DFT results

Within r²SCAN with semicore states, an O atom (bonded to 2 Ga and 1 Zn at 1.85 to 2.03 Å) in amorphous InGaZnO4 (cooled at 270 K/ps) (defect-free, quenched sample 1) (remark: such values missed their lab check; a learned potential made the glass) is found to have a ¹⁷O quadrupolar coupling constant C_Q of 4.77 MHz.